At the RPBE ΔSCF on r²SCAN+rVV10 geometries level, an O atom (in C5MoO5; bonded to C, and to W of the surface) of the adsorbed product of the step Mo(CO)6 → Mo(CO)5* + CO* on bare W(110) (coverage 0.88 per nm²) (remark: its lab check passed, but had no case like this; the product may have lower forms) shows a core-level O 1s binding energy (from the Fermi level, calibrated to one measured line) of 530.75 eV. At the HSE06 ΔSCF on r²SCAN+rVV10 geometries level, an O atom (in HO2; bonded to O, and to Si of the surface; accepting an H bond from O) of reacted O3 (split into OH (with H from the slab, on Si) and HO2 (with H from the slab, on Si)) on (0001)-oriented 4H-SiC with all top-layer Si atoms capped 1:1 by H (adsorption density 1.02 nm⁻²) (remark: other products may be lower; less sure, as electrons probably drifted into a level that the hole pulls down) shows a core-level O 1s binding energy (from the vacuum level of the adsorbate-free surface, calibrated to one measured line) of 538.25 eV. At the HSE06 ΔSCF on r²SCAN+rVV10 geometries level, a surface O atom (bonded to 2 Al, and to Si of the adsorbate; 0.1 Å above the adsorbate-free surface's top heavy atom) beside the adsorbed product of the step SiMe2(NMe2)2 → SiMe2(NMe2)* + NMe2* on pristine α-Al2O3(0001) (adsorption density 0.73 nm⁻²) (remark: its lab check passed, but had no case like this; the product may have lower forms) shows a core-level O 1s binding energy (from the vacuum level of the adsorbate-free surface, calibrated to one measured line) of 536.93 eV and a core-level O 1s binding-energy shift (relative to the substrate's own line) of 1.69 eV. At the r²SCAN ΔSCF on r²SCAN+rVV10 geometries level, an O atom (in HOZn; bonded to H and Zn, and to Zn of the surface) of the adsorbed product of the step O-ZnEt* + H2O → O-Zn(OH)* + C2H6 (earlier: ZnEt2 binds at O-H and loses Et as C2H6) on a-InGaZnO4 (6.9 OH/nm²) (adsorption density 0.86 nm⁻²) (remark: its lab check passed, but had no case like this; one small patch, and a learned potential made the glass; the surface is metastable, as it has a lower form; the product may have lower forms) shows a core-level O 1s binding energy (from the vacuum level of the adsorbate-free surface, calibrated to one measured line) of 536.72 eV, a core-level O 1s binding-energy shift (relative to the substrate's own line) of 2.17 eV, an initial-state part of the O 1s shift (relative to the substrate's own line) of 0.67 eV and a final-state (screening) part of the O 1s shift (relative to the substrate's own line) of 1.50 eV. According to r²SCAN ΔSCF on r²SCAN+rVV10 geometries, a surface O atom (bonded to H and Si, and to Ta of the adsorbate; level with the adsorbate-free surface's top heavy atom) beside the adsorbed product of the step O-TaCl4* + H2O → O-TaCl3(OH)* + HCl (earlier: TaCl5 binds at O-H and loses Cl as HCl) on α-cristobalite SiO2(101) with 4.9 Q³ silanols/nm² (adsorption density 0.61 nm⁻²) (remark: its lab check passed, but had no case like this; the product may have lower forms) has a core-level O 1s binding energy (from the vacuum level of the adsorbate-free surface, calibrated to one measured line) of 539.62 eV, a core-level O 1s binding-energy shift (relative to the substrate's own line) of 1.64 eV, an initial-state part of the O 1s shift (relative to the substrate's own line) of 1.52 eV and a final-state (screening) part of the O 1s shift (relative to the substrate's own line) of 0.12 eV. According to RPBE ΔSCF on r²SCAN+rVV10 geometries, an O atom (bonded to C, and to 3 Mo of the surface) of intact adsorbed hexafluoroacetylacetone (enol) on O(2×1)/Mo(110) with threefold-hollow adsorption at θ_O = 0.5 (adsorption density 0.89 nm⁻²) (remark: its lab check passed, but had no case like this; at best metastable, as a reacted form is lower) has a core-level O 1s binding energy (from the Fermi level, calibrated to one measured line) of 532.18 eV. At the r²SCAN ΔSCF level, an O atom (bonded to 2 Si at 1.60 to 1.63 Å with an angle of 148°; 4.4 Å into the amorphous SiO2 from the electrode's outer plane) in a stack of a-HfO2/a-SiO2 MIM structure (TiN(001) electrodes, added O dose of 1.7 × 10¹⁴ atoms/cm²) (remark: atoms' shifts narrowly missed their lab check; one small model of the interface; the oxide's binding energies are probably too high) shows a core-level O 1s binding energy (from the Fermi level, calibrated to one measured line) of 533.20 eV. At the PBEsol ΔSCF on r²SCAN+rVV10 geometries level, an O atom (in CO; bonded to C) of the adsorbed product of the step CoCp(CO)2 → Co(C5H5)(CO)* + CO* on pristine rhodium (111) substrate (adsorption density 1.01 nm⁻²) (remark: its lab check passed, but had no case like this; the product may have lower forms) shows a core-level O 1s binding energy (from the Fermi level, calibrated to one measured line) of 530.51 eV.